First-principles data

r2SCAN meta-GGA run on TiPd2Zn (space group I4/mmm), V substituting for Ti, 1 in 8 finished: spin polarisation near the Fermi level = 6.84 %, total magnetization of the cell = 2.104 μB, largest atomic spin magnetic moment = 2.174 μB
rVV10 run on Hf2ZrV2Se10 (space group No. 12), 2D sheet, layer count 2 (remark: doubtful) finished: spin polarisation near the Fermi level = 78.04 %
HSE06 hybrid DFT run on cubic Laves phase EuPt2, substitutional Fe on the Pt site (Fe_Pt), 1 of 16 replaced finished: spin polarisation near the Fermi level = -0.52 %, total magnetization of the cell = 60.98 μB, largest atomic spin magnetic moment = 7.010 μB
GGA-PBEsol run on SrCo2PAs (space group No. 107), (100) face, 3.8 Å thick film (remark: doubtful) finished: spin polarisation near the Fermi level = -8.21 %